Calculated properties

aminated m-HfO2(001) surface with 3.8 bridging NH2 and 3.8 bridging OH groups per nm², following uptake of 5.7 HCl molecules per nm², A = 1.05 nm² per surface cell by r2SCAN+rVV10 (remark: a rebuilt layer, which a real surface needn't reach; the starting surface has a lower form) => mean Bader charge before the modification (surface N bonded to 1 H of the added atoms) -1.33 e, mean Bader charge after the modification (surface N bonded to 1 H of the added atoms) -1.16 e, mean length of the intact back bonds to Hf before the modification (surface N bonded to 1 H of the added atoms) 2.200 Å, mean length of the intact back bonds to Hf after the modification (surface N bonded to 1 H of the added atoms) 2.354 Å
S-substituted wurtzite ZnO(10-10) (8.9 O per nm² replaced, starting from the bare surface), A = 1.34 nm² per surface cell by r2SCAN+rVV10 (remark: a rebuilt layer, which a real surface needn't reach) => mean Bader charge before the modification (lifted surface Zn bonded to 2 S of the added atoms) 1.29 e, mean Bader charge after the modification (lifted surface Zn bonded to 2 S of the added atoms) 1.04 e, mean length of the intact back bonds to O before the modification (lifted surface Zn bonded to 2 S of the added atoms) 1.907 Å, mean length of the intact back bonds to O after the modification (lifted surface Zn bonded to 2 S of the added atoms) 1.843 Å
(2×1)-reconstructed Si(100) carrying one H on every dimer atom and 5.1 adsorbed HCl/nm², A = 1.18 nm² per surface cell by r2SCAN+rVV10 (remark: a rebuilt layer, which a real surface needn't reach) => mean Bader charge before the modification (surface Si bonded to 1 H of the added atoms) 0.45 e, mean Bader charge after the modification (surface Si bonded to 1 H of the added atoms) 1.30 e, mean length of the intact back bonds to Si before the modification (surface Si bonded to 1 H of the added atoms) 2.359 Å, mean length of the intact back bonds to Si after the modification (surface Si bonded to 1 H of the added atoms) 2.349 Å